Computed values

CuBC4N4 (copper(I) tetracyanoborate) (space group P-43m), point defect Mn_Cu, 1 out of 4 by LDA (remark: doubtful: it includes the strain energy of another functional's geometry) => ΔE_sub 0.48 eV